BaSn2O3 (Pca21) was studied in r²SCAN+rVV10, where its hole density of states mass equals 3.9 m_e, its effective density of valence states at 300 K equals 1.9e+20 per cm³ and its distance to the next valence band equals 0.00 eV.
GaSe₂ (P-1) was studied in r²SCAN+rVV10, where its hole density of states mass equals 3.5 m_e, its effective density of valence states at 300 K equals 1.6e+20 per cm³ and its distance to the next valence band equals 1.14 eV.
Within r²SCAN+rVV10, Tl3GeF7 (Cm) is found to have a hole density of states mass of 3.7 m_e, an effective density of valence states at 300 K of 1.8e+20 per cm³ and a distance to the next valence band of 0.35 eV.
PdTeI2 (P-1) was studied in r²SCAN+rVV10, where its hole density of states mass equals 1.2 m_e, its effective density of valence states at 300 K equals 3.2e+19 per cm³ and its distance to the next valence band equals 0.08 eV.
Within r²SCAN+rVV10, Co(SH)S (P2₁/m) is found to have a hole density of states mass of 4.3 m_e, an effective density of valence states at 300 K of 2.3e+20 per cm³ and a distance to the next valence band of 0.02 eV.
PdTeBrCl (P-1) was studied in r²SCAN+rVV10, where its hole density of states mass equals 2.7 m_e, its effective density of valence states at 300 K equals 1.1e+20 per cm³ and its distance to the next valence band equals 0.07 eV.
FeHfCl₆ (C2/c) was studied in r²SCAN+U+rVV10, where its hole density of states mass equals 14 m_e, its effective density of valence states at 300 K equals 1.3e+21 per cm³ and its distance to the next valence band of its spin equals 0.68 eV.
NaMg₂(SO₃)₂(OH)·H₂O (P-1) was studied in r²SCAN+rVV10, where its hole density of states mass equals 6.2 m_e, its effective density of valence states at 300 K equals 3.9e+20 per cm³ and its distance to the next valence band equals 0.32 eV.